Calculated properties

With a fit to the RPA's screening (on r²SCAN's bands), we obtain for lead oxalate (C2/c) an inverse range of the screening of 1.34 Å⁻¹.